DFT results

crystal & space group & theory & magnetization M [μB per atom] \\
\hline
Li2Cr2O7 & P-3, trigonal & r2SCAN+rVV10 & 0.00 \\
Ba2N & P63mc, hexagonal & optB86b-vdW & 0.00 \\
AgBe2AlTe4 & I-42m, tetragonal & r2SCAN+rVV10 & 0.00 \\
CdGeAs2 & Pna21, orthorhombic & r2SCAN & 0.00 \\